Calculations on the (10-10) facet of langasite-type Ga3O14Si2Sr3Ta with r²SCAN yield a surface energy of 1.13 J/m2.